First-principles data

r²SCAN+rVV10 gives one adsorbed Cu atom at a B-type step (triangular microfacet) of Cu(111) with an alternating Cu–Bi step edge (remark: the adatom is metastable, as it's lower once it enters or rearranges the surface; the adatom is partly embedded, or the surface buckles under it; the added element's arrangement is assumed) an adatom energy at the step bottom relative to the terrace of -0.532 eV.